First-principles data

Crystal; Symmetry; Case; Theory; Remark; Result
trigonal HgZn3S4; P3m1; +2% (10-10) biaxial strain; Stillinger-Weber (force field); -; volume per atom 21.4 Å^3/atom
monoclinic Ba2LaNbS6; C2/m; -; HSE06@PBE; -; theoretical lowest direct bandgap 1.861 eV
tetragonal ZnSnO2; P4mm; -; PBEsol+D3; doubtful: it includes the strain energy of another functional's geometry; heat of formation -1.17 eV per atom
rhombohedral Si5C3Ge2; R3m; -; PET-MAD-S 1.6 (machine-learned potential); -; heat of formation 0.25 eV per atom